{"compound": "Ga3Te2S", "system": "2D sheet", "method": "PET-MAD-S 1.6 (machine-learned potential)", "highest zone-centre vibration of the computed cell [cm⁻¹]": 336.7}